First-principles data

β-Si3N4(0001) (6.0 NH2/nm², 6.0 NH/nm²), N atom (in ClH4HfN2; bonded to 2 H and Hf; one of 2 alike) of the adsorbed product of the step N-HfCl2(NH2)* + NH3 → N-HfCl(NH2)2* + HCl (earlier: HfCl4 binds at N-H and loses Cl as HCl, then NH3 replaces the grafted group's Cl with NH2, releasing HCl), adsorbate coverage of 0.67 per nm² by HSE06 ΔSCF on r2SCAN+rVV10 geometries (remark: not checked against measurements; the product may have lower forms) -> N 1s XPS peak shift in binding energy, referenced to N with 3 bonded H neighbours in NH3 vapour -4.72 eV
(101)-oriented α-cristobalite SiO2 with a single-silanol surface concentration of 4.9 × 10¹⁴ cm⁻², N atom (in C4H11NSi; bonded to 2 C and Si; accepting an H bond from O) of the adsorbed product of the step O-SiMe2(NMe2)* + H → O-SiMe(NMe2)(CH2)* + H2 (earlier: SiMe2(NMe2)2 binds at O-H and loses NMe2 as HNMe2), adsorbate coverage of 0.61 per nm² by HSE06 ΔSCF on r2SCAN+rVV10 geometries (remark: not checked against measurements; the product may have lower forms) -> N 1s XPS chemical shift vs. N bonded to 2 C and one Si in gas-phase BDMADMS 0.91 eV